Task: estimate the RPBE//rev-vdW-DF2 result for the reaction SiH3CH3* → SiH2CH3* + H* on Co/Si-terminated CoSi(100) precovered with 2.6 acac per nm² (1.56 nm² cell, acac: acetylacetonate) (remark: it binds differently on the clean surface; the clean surface's cell may differ in width; the top lies below the separated reactants or products).
Answer: energy of the transition state less that on the clean surface, both relative to the gas 0.67 eV

Task: estimate the optB88-vdW//rev-vdW-DF2 result for the reaction Ru(C2H5)Cp(CO)2* → RuCp(CO)2* + C2H5* on Ru(10-15) precovered with 11.8 H per nm² (in-plane cell area 1.69 nm²) (remark: the same calculation in rev-vdW-DF2 missed its lab check on clean surfaces' barriers; it binds differently on the clean surface).
Answer: energy of the transition state less that on the clean surface, both relative to the gas 0.92 eV

Task: estimate the optB88-vdW//rev-vdW-DF2 result for the reaction SiH3N(CH3)2* → SiH2N(CH3)2* + H* on Ni/Si-terminated NiSi(111) precovered with 0.6 iPr-dad per nm² (1.54 nm² cell, iPr-dad: 1,4-diisopropyl-1,4-diazabutadiene) (remark: the same calculation in rev-vdW-DF2 missed its lab check on clean surfaces' barriers; the clean surface's value is doubtful; the clean surface's cell may differ in width; it binds differently on the clean surface).
Answer: energy of the transition state less that on the clean surface, both relative to the gas -0.01 eV

Q: What does rev-vdW-DF2 give for the surface reaction HCOOH* → HCO* + OH* on Rh(111) precovered with 1.9 (EtCp)/nm² (in-plane cell area 1.57 nm²) (remark: this method missed its lab check on clean surfaces' barriers; the clean surface's cell may differ in width)?
A: The energy of the transition state less that on the clean surface, both relative to the gas is -0.04 eV.

Q: What does RPBE//rev-vdW-DF2 give for the reaction SiH2I2* → SiH2I* + I* on Ru/Si-terminated CsCl-type RuSi(110) precovered with 5.1 I per nm² (0.97 nm² cell) (remark: the barrier may be too low, as DFT didn't follow the whole path; it binds differently on the clean surface; the clean surface's value is doubtful)?
A: The energy of the transition state less that on the clean surface, both relative to the gas is 2.64 eV.

Q: What does rev-vdW-DF2 give for the C54-TiSi2(111) surface step SiH2Cl2(a) → SiH2Cl(a) + Cl(a) (Si-terminated, 1.7 C6H6/nm² preadsorbed) (in-plane cell area 1.82 nm²) (remark: this method missed its lab check on clean surfaces' barriers; the saddle has no imaginary mode on a rigid slab; the clean surface's value is doubtful; the clean surface's cell may differ in width)?
A: The energy of the transition state less that on the clean surface, both relative to the gas is -0.16 eV.

Task: estimate the r2SCAN+rVV10//rev-vdW-DF2 result for the reaction Al(N(CH3)2)3* → Al(N(CH3)2)2* + N(CH3)2* on Al-terminated θ-CuAl2(001) precovered with 2.2 Me-amd per nm² (1.83 nm² cell, Me-amd: N,N'-dimethylacetamidinate) (remark: the same calculation in rev-vdW-DF2 missed its lab check on clean surfaces' barriers; the layer has a lower arrangement that the search missed; the layer rearranges into a higher form than its reference, and a lower one may exist).
Answer: energy of the transition state less that on the clean surface, both relative to the gas 1.06 eV

Q: What does rev-vdW-DF2 give for the dissociation of adsorbed H2O into adsorbed OH and H on CO-precovered Mo(321) (9.0 CO per nm²) (in-plane cell area 1.11 nm²) (remark: this method missed its lab check on clean surfaces' barriers; the layer has a lower arrangement that the search missed; the layer rearranges into a higher form than its reference, and a lower one may exist; the search may have missed a lower arrangement of the layer)?
A: The energy of the transition state less that on the clean surface, both relative to the gas is 0.36 eV.

Q: What does RPBE//rev-vdW-DF2 give for the reaction chd* → cyclo[CH2CHCHCHCHCH]* + H* on Ir(111) precovered with 1.9 (MeCp) per nm² (1.61 nm² cell, chd: 1,3-cyclohexadiene) (remark: the clean surface's cell may differ in width)?
A: The energy of the transition state less that on the clean surface, both relative to the gas is 0.95 eV.